Simulation summary

We ran r2SCAN on the (1 0 0) face of LaPd2GaSi (space group P4/nmm, no. 129) and found that its E_vac − EF is 3.9 eV. We ran an optimally tuned hybrid with spin-orbit coupling on Ag16Al8B8OS31 (space group P1, no. 1) and found that its computed Eg is 3.4 eV. When Ba2ZnAs2 (space group Ibam, no. 72) is calculated with r2SCAN+rVV10, the magnetization M is 0.0 μ_B/atom. When SrPd2In (space group P63/mmc) is calculated with r2SCAN, the B0 is 50 GPa.